r²SCAN gives a sheet of ScSe2 [P-1] (1 layer) an electron affinity of 4.39 eV.
BLYP gives the (001) surface of Ca3TaN3 [Cmcm] (12.7 Å film) an electron affinity of 1.67 eV.
HSE06 predicts that the MgTaN2(101) surface [I4_1/amd] (3.8 Å thick) has an electron affinity of 2.67 eV.
HSE06 predicts that the GaAl2P3(110) surface [C222_1] (15.5 Å thick) has an electron affinity of 4.45 eV.
HSE06 predicts that the (001) surface of Ge2Si3 [C2/c] (15.5 Å film, hydrogen-capped) has an electron affinity of 3.43 eV.
HISS predicts that the Mg2Zn2Se3Te(010) surface [Cm] (8.3 Å thick) has an electron affinity of 3.19 eV.
GGA-PBEsol predicts that the (110) surface of CuBi3O6 [P2/m] (12.6 Å film) has an electron affinity of 4.92 eV.
AM05 gives the Sr2OsH6(110) surface [Fm-3m] (5.3 Å thick) an electron affinity of 0.74 eV.
LDA predicts that the (100) surface of InGa2As2Sb [Imm2] (4.2 Å film) has an electron affinity of 3.81 eV.
HSE06 gives a freestanding sheet of Ge2ZrF8 [C2/m] (1L nanosheet) an electron affinity of 1.80 eV.
GGA-PBEsol predicts that the Rb2PBr5(100) surface [I4mm] (11.6 Å thick) has an electron affinity of 3.47 eV.
GGA-PBEsol predicts that the SrCuBiS3(010) surface [P2_1/m] (7.9 Å thick) has an electron affinity of 3.44 eV.